Calculated properties

DFT (r2SCAN) predicts that cubic HfRhBi intermetallic [F-43m, #216] has an orientationally averaged clamped-ion permittivity of 18.46.

r2SCAN+rVV10 and r2SCAN predicts that monoclinic strontium tin sulfide SrSnS2 [Cm, #8] has an orientationally averaged clamped-ion permittivity of 9.87.

DFT (r2SCAN) predicts that monoclinic ordered WSe0.5S1.5 [Pm, #6] has an orientationally averaged clamped-ion permittivity of 11.00, a mean static relative permittivity εs of 11.0, an average polar optical phonon energy ħω_po of 33 meV and a mean energy of the phonon modes ⟨Eph⟩ of 32 meV.

DFT (r2SCAN) predicts that half-Heusler ScAuSn [F-43m] has an orientationally averaged clamped-ion permittivity of 18.21.

DFT (r2SCAN) gives trigonal ordered Ba1.5Sr0.5SnO3 [P-3m1, #164] an orientationally averaged clamped-ion permittivity of 4.41.

DFT (r2SCAN) predicts that orthorhombic Sc2TeSe2 [Immm, #71] has an orientationally averaged clamped-ion permittivity of 9.80, a mean static relative permittivity εs of 20.2, an average polar optical phonon energy ħω_po of 34 meV and a mean energy of the phonon modes ⟨Eph⟩ of 19 meV.

DFT (r2SCAN) gives orthorhombic Na2BaTi2Si4O14 [Ima2, #46] an orientationally averaged clamped-ion permittivity of 3.09.

DFT (r2SCAN) gives trigonal barium silver rhodium fluoride BaAgRhF6 [P312, #149] an orientationally averaged clamped-ion permittivity of 2.54.

DFT (r2SCAN) gives cubic lithium magnesium silicide Li2MgSi [P-43m, #215] an orientationally averaged clamped-ion permittivity of 14.58.

DFT (r2SCAN) gives InGaHfF6 [C2] an orientationally averaged clamped-ion permittivity of 2.75.

DFT (r2SCAN) predicts that monoclinic Cu2HgSiSe3S [Cm, #8] has an orientationally averaged clamped-ion permittivity of 10.46.

DFT (r2SCAN) gives BaTiO3 [Amm2] an orientationally averaged clamped-ion permittivity of 5.30, an average polar optical phonon energy ħω_po of 72 meV and a mean energy of the phonon modes ⟨Eph⟩ of 40 meV. In experiments on BaTiO3 (P4mm), the electronic permittivity is 5.8 (from n squared).